amorphous InGaZnO4 with a low mass density of 5.24 g cm⁻³, In atom (bonded to 5 O; 3.69 Å from the defect) at an O vacancy (charge +2; the missing O was bonded to 1 In and 2 Ga; nearest metals Ga at 1.9 Å, Ga at 2.2 Å, In at 2.7 Å, Ga at 3.2 Å and Zn at 3.5 Å) by r2SCAN meta-GGA (remark: such values missed their lab check, which had only other elements; a learned potential made the glass) => ¹¹⁵In quadrupolar coupling constant C_Q 172 MHz, quadrupole asymmetry parameter η 0.72